Simulation summary

According to PBEsol, Ba₂Rh₂Zn (space group R3̄m, No. 166) has a formation energy of -0.26 eV per atom.